DFT results

compound	system	functional	remark	mean length of the stretching bonds [Å]	Cartesian force constant between the bond's two atoms (along the bond) [eV/Å²]
β-Si3N4(0001) with NH2 and NH coverages of 6.0 and 6.0 nm⁻²	band of the C-H stretch of CH3 bonded to N (the highest in wavenumber of 4 such; one mode per cell) at the reacting site after the step N-H* + Hf(NEtMe)4 → N-Hf(NEtMe)3* + HNEtMe, supercell cross-section 1.5 nm²	r2SCAN+rVV10	the product may have lower forms	1.090	30.2